Cleavage fracture on a (100) plane decorated with Ga_Cu substitutional defects in Cu [Fm-3m] (3.92 Ga atoms/nm² (1 per 4 primitive surface cells), charge-neutral supercell, cleaved between atomic layers 1.79 Å apart) was studied in r2SCAN meta-GGA, where its unrelaxed separation energy at an opening displacement of 2.2 Å equals 2.936 J m-2 and its unrelaxed cleavage energy at full separation equals 3.250 J m-2.
Within r2SCAN meta-GGA, cleavage fracture on a (100) plane decorated with Te_Mo substitutional defects in Mo [Im-3m] (2.52 Te atoms/nm² (1 per 4 primitive surface cells), charge-neutral supercell, cleaved between atomic layers 1.58 Å apart) (remark: r2SCAN probably overstates the clean faces' magnetism) is found to have an unrelaxed separation energy at an opening displacement of 2.2 Å of 5.176 J m-2 and an unrelaxed cleavage energy at full separation of 6.131 J m-2.
Mode I cleavage on (100) in V [Im-3m] (cleaved between atomic layers spaced 1.49 Å apart) was studied in r2SCAN meta-GGA (remark: r2SCAN probably overstates the clean faces' magnetism), where its unrelaxed separation energy at an opening displacement of 0.15 Å equals 0.111 J m-2, its unrelaxed separation energy at an opening displacement of 0.3 Å equals 0.398 J m-2, its unrelaxed separation energy at an opening displacement of 0.45 Å equals 0.753 J m-2, its unrelaxed separation energy at an opening displacement of 0.6 Å equals 1.144 J m-2, its unrelaxed separation energy at an opening displacement of 0.8 Å equals 1.666 J m-2 and its unrelaxed separation energy at an opening displacement of 0.84 Å equals 1.771 J m-2.
Mode I cleavage on (100) in CuBe [Pm-3m] (interlayer spacing 1.34 Å at the cut, Cu termination on one face and Be on the other) was studied in r2SCAN meta-GGA, where its unrelaxed separation energy at an opening displacement of 1.05 Å equals 2.153 J m-2, its unrelaxed separation energy at an opening displacement of 1.4 Å equals 2.835 J m-2, its unrelaxed separation energy at an opening displacement of 1.9 Å equals 3.495 J m-2, its unrelaxed separation energy at an opening displacement of 2.6 Å equals 3.998 J m-2, its unrelaxed separation energy at an opening displacement of 3.6 Å equals 4.259 J m-2 and its unrelaxed cleavage energy at full separation equals 4.345 J m-2.